{"formula": "monoclinic In2AlGaP2As2", "sg": "Pm, #6", "xc": "SevenNet-0 (machine-learned potential)", "Voigt–Reuss–Hill shear modulus [GPa]": 25.11, "polycrystalline Young's modulus (Hill) [GPa]": 66.01, "energy relative to the composition-weighted average of InGaPAs and InAlPAs in their Pmn21 forms [meV per atom]": -1.635}
{"formula": "orthorhombic HfTiNbN3", "sg": "Imm2, #44", "xc": "PET-OMat-S (machine-learned potential)", "Voigt–Reuss–Hill shear modulus [GPa]": 124.6, "polycrystalline Young's modulus (Hill) [GPa]": 323.5, "Voigt-Reuss-Hill Poisson ratio ν_VRH": 0.298, "longitudinal acoustic velocity (polycrystalline average) [km s⁻¹]": 6.857, "shear sound speed (polycrystalline) [km s⁻¹]": 3.678, "elastic-constant Debye temperature T_D [K]": 552.3}